DFT results

At the r2SCAN+rVV10 with HSE06 band edges level, Sr2In2O5(100) [Ima2] grown on Ge(110) [Fd-3m] shows a valence band offset ΔEv (positive if lower in Ge) of -1.56 eV and a conduction band offset ΔEc (positive if lower in Ge) of 0.0675 eV.
According to r2SCAN+rVV10 with HSE06 band edges, AlN(0001)B [P63mc] grown on Ca2Pt3O8(0001) [R-3m], fit 2 has a valence band offset ΔEv (positive if lower in Ca2Pt3O8) of 0.841 eV and a conduction band offset ΔEc (positive if lower in Ca2Pt3O8) of 3.52 eV.
At the r2SCAN+rVV10 with HSE06 band edges level, PbBrF(001) [P4/nmm] grown on BaMg2Sb2(0001) [P-3m1] shows a valence band offset ΔEv (positive if lower in BaMg2Sb2) of -3.51 eV and a conduction band offset ΔEc (positive if lower in BaMg2Sb2) of -1.41 eV.
According to r2SCAN+rVV10 with HSE06 band edges, K2PtCl6(100) [Fm-3m] grown on SnO2(100) [P42/mnm], fit 2 has a valence band offset ΔEv (positive if lower in SnO2) of 1.80 eV and a conduction band offset ΔEc (positive if lower in SnO2) of 1.87 eV.
According to r2SCAN+rVV10 with HSE06 band edges, As2Te3(100) [C2/m] grown on KO(111) [Cmce] has a valence band offset ΔEv (positive if lower in KO) of 0.147 eV and a conduction band offset ΔEc (positive if lower in KO) of -3.43 eV.
According to r2SCAN+rVV10 with HSE06 band edges, RbNdS2(10-11) [R-3m] grown on Sb2Se3(101) [Pnma] (remark: 4f levels left out) has a valence band offset ΔEv (positive if lower in Sb2Se3) of -0.739 eV and a conduction band offset ΔEc (positive if lower in Sb2Se3) of 0.995 eV.
According to r2SCAN+rVV10 with HSE06 band edges, BAs(110) [F-43m] grown on SiC2N4(110) [Pn-3m] has a valence band offset ΔEv (positive if lower in SiC2N4) of 2.15 eV and a conduction band offset ΔEc (positive if lower in SiC2N4) of -1.66 eV.
At the r2SCAN+rVV10 with HSE06 band edges level, FeF2(110) [P42/mnm] grown on MnF2(110) [P42/mnm] shows a valence band offset ΔEv (positive if lower in MnF2) of 1.38 eV and a conduction band offset ΔEc (positive if lower in MnF2) of 0.272 eV.
At the r2SCAN+rVV10 with HSE06 band edges level, Ba2OTe(001) [P4/nmm] grown on AlInP2(001) [P-4m2] [zincblende (100)] shows a valence band offset ΔEv (positive if lower in AlInP2) of -0.471 eV and a conduction band offset ΔEc (positive if lower in AlInP2) of -0.242 eV.
According to r2SCAN+rVV10 with HSE06 band edges, InSe(0001) [R3m] grown on InN(0001)A [P63mc] has a valence band offset ΔEv (positive if lower in InN) of 0.999 eV and a conduction band offset ΔEc (positive if lower in InN) of 1.44 eV.
According to r2SCAN+rVV10 with HSE06 band edges, SrWO4(001) [I41/a] grown on La2Sn2O7(100) [Fd-3m] has a valence band offset ΔEv (positive if lower in La2Sn2O7) of 0.765 eV and a conduction band offset ΔEc (positive if lower in La2Sn2O7) of 2.27 eV.
According to r2SCAN+rVV10 with HSE06 band edges, GeO2(10-10) [P3121] grown on Ba3MgNb2O9(0001) [P-3m1] has a valence band offset ΔEv (positive if lower in Ba3MgNb2O9) of -0.747 eV and a conduction band offset ΔEc (positive if lower in Ba3MgNb2O9) of 0.427 eV.